Computed values

crystal & space group & case & theory & remark & result \\
\hline
cubic calcium pyrotantalate & Fd-3m, #227 & Sb incorporated on the Ca sublattice, substituted fraction x = 1/8 & r2SCAN & - & unit cell dimension a 10.45 Å; average of the 2 shortest interatomic distances from the doping site 2.198 Å; ΔV_atom/V_atom 0.583 % \\
AgCuIn2Se2Te2 & C2 & neutral Se interstitial, 32-atom cell, from the pure elements & r2SCAN+SOC & doubtful: it includes the strain energy of another functional's geometry & E_f 1.15 eV \\